{"formula": "PtNi3Ge2Si2", "sg": "Pm", "case": "-1.5% biaxial strain in the (001) plane", "xc": "PBE", "cell volume per atom [Å3/atom]": 13.6}
{"formula": "NbW₂ReS₈", "sg": "Pmm2", "case": "(010) in-plane biaxial strain of -0.8%", "xc": "r2SCAN+D3(BJ)", "theoretical bandgap [eV]": 0.00}
{"formula": "Hf₄ZrC₅", "sg": "I4/mmm", "case": "(001) in-plane biaxial strain of +0.75%", "xc": "PBE", "unit-cell parameter a [Å]": 3.321, "cell length c [Å]": 23.22, "crystallographic density Dx [g/cm³]": 11.22, "mean distance to the closest neighbouring atom [Å]": 2.316, "shortest bond length from Zr to its first coordination sphere [Å]": 2.341, "distance from Zr to its farthest first-shell neighbor [Å]": 2.348}
{"formula": "CdSn₂Se₂Te", "sg": "Imm2", "xc": "PBEsol", "crystallographic density Dx [g/cm³]": 6.597, "mean distance to the closest neighbouring atom [Å]": 2.885, "unit-cell parameter a [Å]": 4.223, "unit-cell edge length b [Å]": 6.069, "cell length c [Å]": 12.48, "⟨dNN⟩ (Sn site, 6-fold coordination) [Å]": 3.014}
{"formula": "InGa₂Al₂Sb₅", "sg": "Cm", "xc": "PBE", "unit-cell parameter a [Å]": 14.78, "unit-cell edge length b [Å]": 4.459, "cell length c [Å]": 10.92, "crystallographic density Dx [g/cm³]": 4.866, "mean distance to the closest neighbouring atom [Å]": 2.708, "lattice angle β of the conventional cell [degrees]": 119.5}
{"formula": "Ge2Y2Te5", "sg": "P-3m1", "case": "+1.5% biaxial strain in the (0001) plane", "xc": "rVV10", "cell volume per atom [Å3/atom]": 32.8}
{"formula": "TiGeO₄", "sg": "Cmmm", "case": "(001) in-plane biaxial strain of +1.6%", "xc": "PBE", "remark": "without LO-TO splitting", "top zone-centre optical mode [cm^-1]": 745}
{"formula": "InGaNAs", "sg": "R3m", "case": "+2% biaxial strain in the (11-20) plane", "xc": "PBEsol", "remark": "doubtful", "strain-induced change in total energy [meV per atom]": 4.566}